Crystal; Symmetry; Case; Theory; E_surf [J/m2]
rhombohedral K1 O3 Ta1; R-3; (11-20) slab, 10.9 Å thick film; r²SCAN; 0.6